crystal & symmetry & functional & result \\
\hline
CdCsNpSe$_3$ & No. 63 & r2SCAN+rVV10 & magnetisation 0.24 T \\
C$_{12}$H$_{12}$BiBr$_3$N$_2$ & No. 2 & r2SCAN+rVV10 & mean electron effective mass 1.90 electron masses \\
Ag$_5$BaLa$_4$ & No. 123 & r2SCAN & unscreened plasma energy of free electrons 3.97 eV; least unscreened plasma energy over polarisations 3.03 eV; lowest plasmon 10.14 eV; plasmonic quality −ε1/ε2 at 633 nm 0.12; sunlight absorbed by an opaque piece 43 %; daylight through a 10 nm film 38 % \\
MgPt$_7$ & No. 225 & r2SCAN & states at Fermi level with spin-orbit coupling 1.07 per eV per atom; cohesive energy with spin-orbit coupling 5.05 eV/atom \\
As$_4$Hf$_2$Ni$_2$Pt$_2$Zr & No. 6 & r2SCAN & volume 17.0 Å³ per atom \\
CGaTi$_2$V & No. 123 & r2SCAN & interband ε2 (0.5 eV) 46; interband ε2 (0.75 eV) 28; interband ε2 (1 eV) 25; interband ε2 (1.25 eV) 28; interband ε2 (1.5 eV) 22; interband ε2 (2 eV) 18 \\
FeLi$_4$NbO$_{12}$Te$_2$ & No. 1 & r2SCAN+U & hole mass (at 9° from [110]) 2.9 m_e; hole mass (at 12° from [1−10]) 9.4 m_e \\
Au$_2$Y$_2$Zn$_{15}$ & No. 166 & r2SCAN & nearest neighbours (Zn–Zn) 2.52 Å; nearest neighbours (Au–Zn) 2.68 Å; nearest neighbours (Y–Au) 3.01 Å \\
Al$_4$Pd$_2$Sc$_3$ & No. 12 & r2SCAN & plasma frequency 2.82 eV; rms Fermi velocity 3.54 ×10⁵ m/s; resistivity times mean free path 23.6 ×10⁻¹⁶ Ω m²; lowest plasma frequency 2.49 eV; highest plasma frequency 3.18 eV; resistivity times mean free path along best axis 20.8 ×10⁻¹⁶ Ω m² \\
Al$_9$La$_2$Rh$_3$ & No. 63 & r2SCAN & permittivity at 633 nm (ε1) 13; permittivity at 633 nm (ε2) 25 \\
Ga4SnTe7 & Pmn21 & r2SCAN+rVV10 & distance to the next valence band 0.00 eV \\
CuFe$_2$NiPt$_4$ & No. 99 & r2SCAN & electrons per atom (filled shells, Cu 3d) 9.7; band centre from the Fermi level (filled shells, Cu 3d) -2.45 eV \\